Compound	Method	Remark	Result
WSeS on ZrSe3	r²SCAN+rVV10 with HSE06 band edges	-	conduction band offset ΔE_c (positive if lower in ZrSe3) 0.579 eV
cubic Fe(100) with a tetragonal NbPd3(001) overlayer	r²SCAN+rVV10	-	interfacial work of separation 5.29 J m-2; shortest nearest-neighbour distance across the interface 2.60 Å; ΔΦ (NbPd3 relative to Fe) 0.95 eV
hexagonal WN(10-12) with an orthorhombic SrHfO3(010) overlayer	r²SCAN+rVV10	this method missed its lab check	out-of-plane static dielectric constant of the film 28.7
interface of SrxPb1−xTiO3 (x = 0.5) with KxNa1−xTaO3 (x = 0.5), pseudomorphic on SrTiO3(001)	a dielectric-dependent hybrid + SOC	-	valence band offset ΔE_v (positive if lower in K0.5Na0.5TaO3) 1.351 eV; computed band gap of Sr0.5Pb0.5TiO3 2.535 eV; computed band gap of K0.5Na0.5TaO3 4.009 eV
Ca3Pt on top of HfO2	r²SCAN	a learned potential made the glass	Φ_m,vac (separated metal slab) 2.778 eV
Pt on top of ZrO2	r²SCAN	a learned potential made the glass	Φ_m,vac (separated metal slab) 5.358 eV; unrelaxed work of separation 1.408 J m-2
cubic Ge(110) with a tetragonal ZnSnP2(110) overlayer	r²SCAN+rVV10	-	interfacial work of separation 2.19 J m-2; smallest atom-to-atom distance between the two slabs 2.35 Å; interfacial dipole step Δ_dip -0.01 eV
Tl3Al on amorphous ZrO2	r²SCAN with HSE06 band edges	a learned potential made the glass; doubtful	Schottky barrier to the valence band 4.187 eV
fcc Au(111) with a hexagonal C(0001) overlayer	r²SCAN+rVV10	-	interfacial work of separation 0.51 J m-2; shortest nearest-neighbour distance across the interface 3.43 Å; ΔΦ (C relative to Au) -0.75 eV
cubic KBr(100)/orthorhombic Ag2BaSnSe4(001)	r²SCAN+rVV10 with HSE06 band edges	-	valence band offset ΔE_v (positive if lower in Ag2BaSnSe4) -2.64 eV; conduction band offset ΔE_c (positive if lower in Ag2BaSnSe4) 2.00 eV
hexagonal perovskite Ba5Ta4O15(0001) with a tetragonal MnF2(101) overlayer	r²SCAN+rVV10	-	interfacial work of separation 0.56 J m-2; shortest nearest-neighbour distance across the interface 2.64 Å; interface dipole (ID) 1.29 eV
C49-TiSi2/AlGaSb2(001) interface	r²SCAN	-	interface energy E_int 1.09 J m-2